We ran rev-vdW-DF2//r²SCAN+rVV10 on the reaction Ru(chd)(CO)3 → RuC8H7O2* + H* + CO* (in which further bonds part too; Ru(chd)(CO)3 = tricarbonyl(1,3-cyclohexadiene)ruthenium) on clean Cu(111) (supercell area of 0.88 nm²) (remark: not checked against measurements; other bonds change too) and found that its reaction energy (from the separated reactants to the adsorbed products) is -0.69 eV. We ran ωB97M-V//ωB97X-D3(BJ) on gaseous ScCl2(NCO) (name: dichloro(isocyanato)scandium) (remark: not checked against measurements) and found that its vertical ionization energy is 11.12 eV, its adiabatic ionization energy is 10.62 eV, its vertical electron affinity is 1.59 eV, its adiabatic electron affinity is 1.93 eV and its anion vertical detachment energy is 2.27 eV. When polar orthorhombic (Pca21) ZrO₂ with Fe on 18.8% of the cation sites and compensating vacancies on 4.69% of the O sites (zero external stress, one Zr₂₆Fe₆O₆₁ SQS supercell, one domain, index 1 for the long axis and 3 for the polar axis, pointing along P relative to fluorite) is calculated with PBEsol (remark: not checked against measurements; the gap is narrow, which makes responses unsure), the elastic constant C11 is 238 GPa, the elastic constant C22 is 307 GPa, the elastic constant C33 is 304 GPa, the elastic constant C23 is 95 GPa, the elastic constant C13 is 64 GPa and the elastic constant C12 is 93 GPa. When an O atom (in C2H4O2; bonded to C, and to Si of the surface) of reacted acetic acid (inserted into a surface Si-Si bond) on NH₂/H-terminated Si(100)-(2×1) (one of each per dimer, all NH₂ on the same side of the dimer row) (adsorbate coverage of 0.85 per nm²) is calculated with r²SCAN+rVV10 (remark: other products may be lower), the bond length O-C is 1.42 Å, the bond length O-Si (to the surface) is 1.66 Å and the height above the adsorbate-free surface's top heavy atom is -0.6 Å. We ran LC-ωPBE-D3(BJ)/SMD//B3LYP-D4 on the aqueous cleavage of the Si-O bond of SiF3-OSiF3 (a cluster model of SiO2) by HF2⁻ (3 further explicit waters, etchant at 1 mol/L, associative path) (remark: this method missed its lab check; no saddle was found, so a constrained structure stands in for it) and found that its Gibbs energy of the first transition state relative to the separated reactants (Si-O forms and H transfer, 25 °C) is 60.7 kJ/mol. We ran RPBE ΔSCF on r²SCAN+rVV10 geometries on an O atom (bonded to C, and to Si of the surface; accepting an H bond from O) of intact adsorbed acetylacetone (enol) on clean NiSi(010) slab (Miller indices referred to the Pnma cell with b shortest) (adsorbate coverage of 0.89 per nm²) (remark: its lab check passed, but had no case like this; the thin slab distorts; the surface is metastable, as it has a lower form) and found that its core-level O 1s binding energy (from the Fermi level, calibrated to one measured line) is 532.31 eV. We ran transition-state theory on rev-vdW-DF2//r²SCAN+rVV10 on the reaction MoCp2H2 → MoH2(C5H5)* + C5H5* (MoCp2H2 = bis(cyclopentadienyl)dihydridomolybdenum) at a full inhibitor layer of acetylacetone (enol) (bound by Hacac → C5H7O2* + ½ H2; 3.4 per nm²), less one molecule per cell, on bare TiN(100) slab (1.78 nm² surface unit cell, gas-phase pressure of 10 Pa) (remark: not checked against measurements; a structure isn't fully relaxed; from a constrained structure, not a true saddle; its electronic state is in doubt; the final products' energy is unknown; with estimated vibrations) and found that its log10 of the net rate per site in s⁻¹, ignoring competing reactions (150 °C) is -42.3, its log10 of the net rate per site in s⁻¹, ignoring competing reactions (250 °C) is -34.3 and its log10 of the net rate per site in s⁻¹, ignoring competing reactions (350 °C) is -28.9. We ran scalar-relativistic CCSD(T) on an isolated Cs⁰–Hg⁰ atom pair (lowest-energy electronic solution found, vs. two non-interacting atoms) (remark: not checked against measurements) and found that its interaction energy (2.8 Å apart) is 1.101 eV, its interaction energy (3 Å apart) is 0.606 eV, its interaction energy (3.25 Å apart) is 0.263 eV, its interaction energy (3.5 Å apart) is 0.091 eV and its interaction energy (3.75 Å apart) is 0.010 eV. When the Ge-O hydrolysis step in acidic wet etching of GeO₂ (modeled by the GeCl₂(OH)-OGeH₃ cluster) with aqueous H₃O⁺ (associative pathway, 3 additional explicit waters, etchant concentration 1 mol/L) is calculated with ωB97M-V/C-PCM//B3LYP-D4 (remark: this method missed its lab check), the Gibbs energy of the product complex relative to the separated reactants (25 °C) is 45.4 kJ/mol. When Co dissolved in TaN (tantalum nitride) [No. 187] (rich limits from the elemental reference phases or the onset of spontaneous vacancy formation, neglecting secondary compound phases) is calculated with RPBE on r²SCAN geometries (remark: the same calculation in r2SCAN missed its lab check), the equilibrium activation energy of diffusion by Ta vacancies, from its most stable site (Ta-rich) is 5.33 eV and the equilibrium activation energy of diffusion by Ta vacancies, from its most stable site (N-rich) is 3.44 eV. We ran r²SCAN+rVV10//rev-vdW-DF2 on the CH₃N(C)CH₂CH₂N(CH)CH₃* fragmentation step giving CH₃N(C)CH₂CH₂NCH₃* + CH* on a NiAl(110) slab with an Al/Ni mixed termination (remark: the same calculation in rev-vdW-DF2 missed its lab check) and found that its activation barrier from the adsorbed reactant is 0.75 eV. We ran HSE06 on the Oᵢ defect in bixbyite indium(III) oxide [No. 206] (total magnetic moment 1 μB for q = -1 and 0 μB for q = -2) (remark: one charge is never the lowest (negative U); such energies were too low in their lab check) and found that its vertical photoionization energy (electron release from charge -2) is 1.65 eV. We ran r²SCAN ΔSCF on r²SCAN+rVV10 geometries on a Ru atom (in C8H10O2Ru; bonded to 6 C, and to Pt of the surface) of the adsorbed product of the step Ru(dmbd)(CO)3 → Ru(dmbd)(CO)2* + CO* (dmbd = 2,3-dimethylbutadiene) on clean Pt(111) (adsorbate coverage of 0.94 per nm²) (remark: its lab check passed, but had no case like this; the program warned about the relaxation's electronic state; its calibration, in a metal, may not carry over; the product may have lower forms; less sure for a transition metal in a compound) and found that its core-level Ru 3d5/2 binding energy (from the Fermi level, calibrated to one measured line) is 280.24 eV. When Ta impurity at the hcp Ru (101̄1)[12̄10] symmetric tilt GB (on Ru sites, solute coverage 1.52 atoms/nm²) is calculated with LAK + Landauer transport (remark: the same calculation in r2SCAN missed its lab check on pure metals' clean boundaries; may not be converged), the specific resistance added to the clean boundary's is 0.077 fΩ m², the specific resistance is 0.365 fΩ m², the mean electron reflection probability is 37.3 % and the Landauer conductance per area is 1.021 ×10¹⁵ S/m². When the gas-phase ligand exchange IrF6 + SiH3N(CH3)2 → Ir(N(CH3)2)F5 + SiH3F is calculated with ωB97X-D3(BJ) (remark: spin-contaminated), the Ir-N distance (new bond in the first product) is 1.94 Å, the Ir-N Mayer bond order (new bond in the first product) is 0.92 and the Hirshfeld charge on the Ir in the first product is 0.67 e. We ran HSE06-D3(BJ)//r²SCAN+rVV10 on the reaction [C5H7O2]* + Hf(NO3)4 → NO3* + [C5H7O2]Hf(NO3)3 at a full inhibitor layer of acetylacetone (enol) (bound by Hacac + NH2* → C5H7O2* + NH3; 3.4 per nm²) on amorphous Si3N4 with 4.3 NH2 and 4.3 NH per nm² (1.16 nm² cell) (remark: not checked against measurements; its edge-sharing tetrahedra may be unusually reactive; one patch of a glass that a learned potential made; the slab has a lower form) and found that its reaction energy (from the separated reactants to the adsorbed products) is -0.37 eV and its reaction energy (from the separated reactants to the separated products) is -0.48 eV. When the reaction Ir(CH2CCH2)(CO)3* → Ir(CO)3* + CH2CCH2* on Ir(211) is calculated with rev-vdW-DF2, the Ir-C distance in the transition state (breaking bond) is 2.72 Å, the magnitude of the transition state's imaginary frequency (rigid slab) is 181 cm-1, the net Bader charge on the adsorbate in the transition state is -0.39 e and the zero-point correction to the forward barrier is -0.03 eV. We ran scalar-relativistic Hartree-Fock on an isolated pair of neutral Pt and Pb atoms (lowest electronic state found, relative to the separate atoms) (remark: not checked against measurements; lacks spin-orbit coupling, which matters here) and found that its interaction energy (2 Å apart) is 3.401 eV and its interaction energy (2.2 Å apart) is 0.448 eV. We ran DD-RSH-CAM on the B(Ga) defect in ZnInGaO₄ (indium gallium zinc oxide) [No. 160] and found that its lowest stable charge is 0.00 e. When CH3C(O)O adsorbed on Ni(111) is calculated with rev-vdW-DF2 (remark: this method missed its lab check), the formation energy (against CH4(g), H2O(g) and H2(g)) is 1.43 eV. When an O atom (bonded to 3 Hf at 2.06 to 2.10 Å; 3.5 Å into the monoclinic HfO2(010) from the electrode's outer plane) in a stack of monoclinic HfO2(010) between Mo(110) electrodes is calculated with PBEsol ΔSCF on r²SCAN geometries (remark: atoms' shifts narrowly missed their lab check; one small model of the interface; the oxide's binding energies are probably too high), the core-level O 1s binding energy (from the Fermi level, calibrated to one measured line) is 531.08 eV. When an O vacancy near the interface of SiO2 on the polar faces of GaN (1.4 Å into the amorphous SiO2 from interface 2, the N face, (000-1), of GaN against SiO2, at a site bonded to 2 Si) is calculated with TASK (remark: one site in one model; shallow levels aren't counted; includes a wider rearrangement of the stack), the stable charge with the Fermi level at the VBM of GaN is 2 e and the stable charge with the Fermi level at the CBM of GaN is 0.00 e. We ran rev-vdW-DF2 on r²SCAN+rVV10 geometries on one CH4 molecule in hydrogenated amorphous carbon (a-C:H) with 36% H (modelled as C96H54) (at one cell's bottleneck, in a ring of 28 C atoms, centred 1.35 Å from the nearest atom of the undisturbed glass, closest contact H to H 1.75 Å) (remark: not checked against measurements; the glass is a bond-switching model) and found that its barrier to permeation (highest point of the easiest path through the glass, relative to the free gas) is 2.46 eV and its barrier to diffusion (highest point of the easiest path through the glass, relative to the lowest site) is 1.99 eV. When antipolar orthorhombic ZrO₂ (Pbca) with 6.25 cat.% Al, 6.25 cat.% Sc and charge-compensating oxygen vacancies (3.12% of O sites) (no applied stress, one SQS realization with cell contents Zr₂₈Al₂Sc₂O₆₂) is calculated with PBEsol (remark: not checked against measurements), the shortest edge of the pseudocubic cell is 5.024 Å, the middle edge of the pseudocubic cell is 5.055 Å and the longest edge of the pseudocubic cell is 5.192 Å.